First-principles data

Within r²SCAN, a self-trapped electron in BeSiP2 [I-42d] (remark: no self-trapped carrier was found) is found to have a self-trapping energy E_ST of 0.00 eV.
A self-trapped electron in Ca2PdO4 [Pbam] was studied in r²SCAN, where its self-trapping energy E_ST equals 0.42 eV, its E_c − E_t equals 1.13 eV, its lattice deformation energy equals 0.71 eV and its hopping energy barrier E_hop equals 0.15 eV.
A self-trapped electron in Ge2ON2 [Cmc21] was studied in r²SCAN (remark: no self-trapped carrier was found), where its self-trapping energy E_ST equals 0.00 eV.
A self-trapped hole in indium orthoniobate [C2/m] was studied in r²SCAN, where its self-trapping energy E_ST equals 0.64 eV, its level position above the VBM equals 1.76 eV and its lattice deformation energy equals 1.12 eV.
Within r2SCAN+rVV10, a self-trapped hole in cesium copper sulfide CsCuS4 [P212121] is found to have a self-trapping energy E_ST of 0.15 eV, a level position above the VBM of 0.39 eV and a lattice deformation energy of 0.24 eV.
Within r2SCAN+rVV10, a self-trapped electron in Sc2TeS2 [Immm] (remark: no self-trapped carrier was found) is found to have a self-trapping energy E_ST of 0.00 eV.
A self-trapped electron in barium metaantimonate [P-31m] was studied in r²SCAN (remark: no self-trapped carrier was found), where its self-trapping energy E_ST equals 0.00 eV.
A self-trapped electron in Ba2LaSbO6 [R-3] was studied in r²SCAN, where its self-trapping energy E_ST equals 0.93 eV, its E_c − E_t equals 2.40 eV and its lattice deformation energy equals 1.47 eV.